Calculated properties

compound  symmetry  system  theory  mean density of states in a window of roughly ±0.2 eV centred on E_F [states/eV per atom]  total energy per atom referenced to zero strain [meV/atom]  σ_shear [GPa]
Zr2Mo3Ir  R-3m  strained +3% in shear between [11-20] and [1-100]  GGA-PBEsol  0.764  3.400  2.050